First-principles data

With r2SCAN+rVV10, we obtain for the reaction Ru(dmbd)(CO)3 → Ru(dmbd)(CO)2* + CO* (dissociative adsorption; dmbd = 2,3-dimethylbutadiene) on Ru(0001), with a quarter layer of O in hcp hollows (2×2) (1.01 nm² cell) a Bader charge of the reacting C atom at the transition state of 0.74 e.
Calculations on the reaction BuCCH → C6H9* + H* (by C-H scission; BuCCH = 1-hexyne) on Cu(111) (clean surface) (lateral cell area: 0.88 nm²) with r2SCAN+rVV10 yield a Bader charge of the reacting C atom at the transition state of -0.46 e and a Bader charge of the reacting H atom at the transition state of -0.05 e.
Calculations on the reaction Mo(NMe2)4 → C8H23MoN4* + H* (by C-H scission; Mo(NMe2)4 = tetrakis(dimethylamido)molybdenum) at a full inhibitor layer of acetylacetone (enol) (bound by Hacac → C5H7O2* + ½ H2; 3.3 per nm²) on Mo(110) (clean surface) (lateral cell area: 1.54 nm²) with r2SCAN+rVV10 (remark: an unconfirmed saddle) yield a Bader charge of the reacting C atom at the transition state of 0.44 e and a Bader charge of the reacting H atom at the transition state of -0.28 e.
With r2SCAN+rVV10, we obtain for the reaction O-SiMe2(NMe2)* + NH2 → O-SiMe(NMe2)(CH2)* + NH3 (hydrogen abstraction by a radical; following O-H* + SiMe2(NMe2)2 → O-SiMe2(NMe2)* + HNMe2; the grafted Si is bonded to one O of the surface) on SiO2(101) surface (α-cristobalite) bearing 4.9 OH/nm² as single silanols (1.63 nm² slab cell) a Bader charge of the reacting C atom at the transition state of -0.90 e, a Bader charge of the reacting H atom at the transition state of 0.26 e and a Bader charge of the reacting N atom at the transition state of -0.86 e.
With r2SCAN+rVV10, we obtain for the reaction SiMe3(NMe2) → C5H14NSi* + H* (by C-H scission, on the surface's metal atoms; SiMe3(NMe2) = (dimethylamino)trimethylsilane) on (110)-oriented W with a (2×1) superstructure of O in threefold hollows (one O per two surface W atoms) (lateral cell area: 1.13 nm²) a Bader charge of the reacting C atom at the transition state of 0.63 e and a Bader charge of the reacting H atom at the transition state of -0.42 e.